Calculated properties

Q: What does PBEsol give for intermetallic Sc4Au2AgGa (#166) (remark: without LO-TO splitting)?
A: The highest-frequency Γ mode without LO–TO splitting is 215 1/cm.

Task: estimate the HISS result for the intermetallic Zr3Ag5 (1 1 0) surface (#123) (t_film = 11.8 Å) (remark: doubtful: it includes the strain energy of another functional's geometry).
Answer: specific surface energy 1.30 J m-2

Task: estimate the vdW-DF3-opt2 result for the intermetallic V3Ru3Ga2 (11-20) surface (#160) (t_film = 10.5 Å) (remark: doubtful: it includes the strain energy of another functional's geometry).
Answer: specific surface energy 2.46 J m-2

Q: What does HSE12s give for the (001) surface of MgHf2S4 (C2/m) (16.4 Å film) (remark: doubtful: it includes the strain energy of another functional's geometry)?
A: The specific surface energy is 1.67 J m-2.

Task: estimate the PBEsol result for the LaZnAsN (11-20) surface (#186) (t_film = 8.0 Å).
Answer: workfunction 4.11 eV

Task: estimate the HSE03 result for the intermetallic MgNb2Ir3 (1 1 0) surface (#123) (t_film = 4.1 Å).
Answer: workfunction 4.26 eV

Q: What does SOGGA11 give for Ba2AlGa3O8 (P3)?
A: The effective mass of electrons is 0.49 m_0.

Task: estimate the r2SCAN+rVV10 result for Hg replacing Zn (Hg_Zn) in ZnNiGaO4 (zinc nickel gallium oxide) (#74) (1 in every 4 substituted).
Answer: average DOS within approximately ±0.4 eV of the Fermi level 0.181 states/eV per atom, DOS spin polarization near EF 99.24 %, total magnetization of the cell 4 μ_B and largest local magnetic moment (spin contribution) 1.185 μ_B

Q: What does PBEsol give for fcc Ir (Fm-3m)?
A: The average DOS within approximately ±0.4 eV of the Fermi level is 0.899 states/eV per atom.

Task: estimate the PBEsol result for Sr replacing La (Sr_La) in LaRhP (lanthanum rhodium phosphide) (#109) (1 in every 10 substituted).
Answer: energy of substitution 1.09 eV

Q: What does r2SCAN+D3(BJ)-ATM give for a neutral Ir antisite on the In site (Ir_In) (site 1 of 2) in IrIn8O8 (iridium indium oxide) (#139) (34-atom cell, chemical potentials of the pure elements) (remark: doubtful: it includes the strain energy of another functional's geometry)?
A: The formation energy E_f is 4.57 eV.

Q: What does HSE12s give for the (1 1 0) facet of CoNiZnGe (cobalt nickel zinc germanide) (#216) (t_film = 4.0 Å)?
A: The magnetic moment is 0.46 μB per atom.

Q: What does LDA give for a neutral In antisite on the Au site (In_Au) (site 2 of 2) in Au4InSb (gold indium antimonide) (#13) (supercell of 24 atoms)?
A: The average DOS within approximately ±0.4 eV of the Fermi level is 0.355 states/eV per atom.

Task: estimate the HSE06 result for a neutral O vacancy in La3GaO (C2/m) (30-atom cell, from the pure elements) (remark: doubtful: it includes the strain energy of another functional's geometry).
Answer: formation energy E_f 6.04 eV

Task: estimate the r2SCAN result for Ti replacing Sn (Ti_Sn) in BaLa2SnO6 (barium lanthanum tin oxide) (#14) (1 in every 4 substituted).
Answer: calculated largest gap near EF 3.655 eV and calculated energy gap between occupied and unoccupied states 3.655 eV

Q: What does PET-OMat-S (machine-learned potential) give for PbMn2Cl6 (P-31m)?
A: The frequency of the lowest Γ-point optical mode (negative values denote imaginary frequencies) is 45.86 1/cm.

Task: estimate the PBEsol result for a (11-20)-oriented slab of RbCrVCl6 (rubidium chromium vanadium chloride) (approximately 9 Å thick).
Answer: electron affinity 4.78 eV

Task: estimate the r2SCAN+SOC result for a neutral missing Pd atom (v_Pd) (8-fold site) in Ca2ScPd3As4 (calcium scandium palladium arsenide) (#115) (40-atom cell, chemical potentials of the pure elements) (remark: doubtful: it includes the strain energy of another functional's geometry).
Answer: formation energy E_f 1.36 eV

Q: What does r2SCAN+D3(BJ)+SOC give for Bi substituting for Sn in IrSn2 (Fm-3m) (1 in 16)?
A: The average DOS within approximately ±0.4 eV of the Fermi level is 0.385 states/eV per atom.

Task: estimate the SevenNet-l3i5 (machine-learned potential) result for the (010) surface of CsHgFCl2 (P21/m) (4.5 Å film) (remark: doubtful: the cells may differ in a second way, such as a distortion that only some of them made, so their differences needn't come from the stated change).
Answer: specific surface energy 0.08 J m-2

Task: estimate the HSE06 result for a (0001)-oriented slab of Sc4Ir2Si (scandium iridium silicide) (thickness: approx. 15 Å, indexing: ordered cell, substitution: Y for outermost Sc).
Answer: workfunction 2.28 eV

Task: estimate the LDA result for a (100) film of IrCu (about 11 Å thick ({111} on the underlying cubic axes)).
Answer: average DOS within approximately ±0.2 eV of the Fermi level 1.198 states/eV per atom

Task: estimate the r2SCAN+rVV10 result for neutral H in an interstitial position (H_i) in Co8Ge (cobalt germanide) (#139) (supercell of 27 atoms).
Answer: average DOS within approximately ±0.4 eV of the Fermi level 0.805 states/eV per atom, DOS spin polarization near EF -65.01 %, total magnetization of the cell 41.91 μ_B and largest local magnetic moment (spin contribution) 1.894 μ_B

Task: estimate the LDA result for a neutral missing Y atom (v_Y) in intermetallic Mg3Y2Cu (#166) (24-atom cell, chemical potentials of the pure elements) (remark: doubtful: it includes the strain energy of another functional's geometry).
Answer: formation energy E_f 1.74 eV